Computed values

According to TASK, CdSn2I6 [C2/m] (-0.5% [100] uniaxial strain) has a calculated VBM–CBM gap of 2.51 eV.
At the HSE03 level, Fe7Al2 [P-3m1] shows a calculated VBM–CBM gap of 0.00 eV.